First-principles data

At the vdW-DF-C09 level, Ti3S3Se2Te (space group R3) (under 1.5 GPa pressure) shows a density of states N(E) averaged over approximately E_F ± 0.2 eV of 0.343 states/eV per atom.
At the DFT (LDA) level, TaSb4 (space group C2/c) shows a density of states N(E) averaged over approximately E_F ± 0.2 eV of 0.466 states/eV per atom.